DFT results

HSE06 predicts that near-interface V_O, monoclinic ZrO2(001) on amorphous SiO2 (0.6 Å into the amorphous SiO2 from interface 2, at a site bonded to 1 Si + 1 Zr) (remark: one site in one model; one charge is only metastable; this method missed its lab check) has a vertical level above valence band of monoclinic ZrO2 (charge -2 to -1) of 4.71 eV, a relaxation energy after the vertical transition (charge -2 to -1) of 0.84 eV and a mass-weighted displacement ΔQ between the charge states (-1/-2) of 2.2 amu^½ Å.